First-principles data

Calculations on the Ni2Si (101) [Pnma]/RbPrSe2 (0001) [R-3m] interface with r²SCAN+rVV10 (remark: this method failed a lab check: work of separation) yield a work of separation W_sep of 0.36 J/m².
With r²SCAN+rVV10, we obtain for the HfZrO4 (001) [P-1] [baddeleyite (001)]/HfO2 (110) [Fm-3m] interface a work of separation W_sep of 2.25 J/m², a minimum interfacial distance of 1.93 angstrom and an interface dipole potential step ΔV of 1.56 eV.